Crystal	Symmetry	Case	Method	Remark	Result
HfTe5	No. 63	uniaxial strain ε = -4.5% along [100]	SCAN+rVV10	-	strain-induced change in total energy 15.98 meV per atom; uniaxial stress σ (positive in tension) -3.175 GPa
TaPt3	Pm-3m	+1% biaxial strain in the (110) plane	SevenNet-0 (machine-learned potential)	-	strain-induced change in total energy 2.987 meV per atom; average of the two in-plane principal stresses (tension taken as positive) 3.041 GPa
SnGeSi4N8	Pm	+0.5% uniaxial strain along [100]	DFT (PBEsol)	-	strain-induced change in total energy 0.148 meV per atom; uniaxial stress σ (positive in tension) 0.935 GPa
NiRu3Co2	No. 38	(100) in-plane biaxial strain of +3%	PET-OMat-S (machine-learned potential)	-	strain-induced change in total energy 28.12 meV per atom; average of the two in-plane principal stresses (tension taken as positive) 11.53 GPa
ordered Ba0.75Sr0.25CuO2	No. 8	(010) in-plane biaxial strain of +1%	r2SCAN meta-GGA	doubtful	strain-induced change in total energy 1.481 meV per atom
CoAg6Al	P4/mmm	+0.75% biaxial strain in the (001) plane	EAM (force field)	-	strain-induced change in total energy 0.580 meV per atom; average of the two in-plane principal stresses (tension taken as positive) 0.745 GPa
ZrPtSi	No. 62	uniaxial strain ε = +2.4% along [100]	r2SCAN+SOC	-	strain-induced change in total energy 6.492 meV per atom; uniaxial stress σ (positive in tension) 5.212 GPa
ilmenite-type LiNbO3	No. 148	applied [1-100]–[0001] shear of +3.6%	SevenNet-0 (machine-learned potential)	-	strain-induced change in total energy 0.848 meV per atom; shear stress σs 0.613 GPa
ordered ScBiTe0.5Se0.5	No. 99	(100) in-plane biaxial strain of +2%	HSE03	-	strain-induced change in total energy 5.333 meV per atom; average of the two in-plane principal stresses (tension taken as positive) 1.429 GPa
hexagonal GeSb4Te7	-	applied [11-20]–[1-100] shear of +6.75%	rev-vdW-DF2	-	strain-induced change in total energy 14.06 meV per atom; shear stress σs 2.085 GPa
Ru2Al3	No. 139	uniaxial strain ε = +1.5% along [100]	r2SCAN meta-GGA	-	strain-induced change in total energy 2.662 meV per atom; uniaxial stress σ (positive in tension) 4.244 GPa
In4C3	No. 166	uniaxial strain ε = +1.5% along [11-20]	PET-MAD-S 1.6 (machine-learned potential)	-	strain-induced change in total energy 1.866 meV per atom; uniaxial stress σ (positive in tension) 2.314 GPa
SiTe	C2	+0.5% uniaxial strain along [100]	r2SCAN+D3(BJ)	-	strain-induced change in total energy 0.055 meV per atom; uniaxial stress σ (positive in tension) 0.112 GPa
BaLa2O2	I4/mmm	+3% biaxial strain in the (110) plane	r2SCAN meta-GGA	-	strain-induced change in total energy 11.31 meV per atom; average of the two in-plane principal stresses (tension taken as positive) 1.757 GPa
A15 V3Si	No. 223	applied [110]–[001] shear of +0.75%	MACE-MPA-0 (machine-learned potential)	-	strain-induced change in total energy 0.165 meV per atom; shear stress σs 0.556 GPa
NaLaTi2O6	No. 123	+1.6% strain along [110], no Poisson relaxation	MACE-MPA-0 (machine-learned potential)	-	strain-induced change in total energy 2.940 meV per atom; uniaxial stress σ (positive in tension) 4.848 GPa